Calculated properties

| Compound | System | Method | Remark | no. of slab bonds still broken at the end |
|---|---|---|---|---|
| clean (110)-oriented tungsten surface | one impact of a neutral 25 eV Ne atom, normal impact on a slab at 0 K, aimed 0.1 Å away from the topmost W, with a top W atom 0.10 Å off the incident axis and another W, 2.1 Å deep, 1.48 Å off it | r²SCAN molecular dynamics | not checked against measurements; one trajectory, not a mean | 0.00 |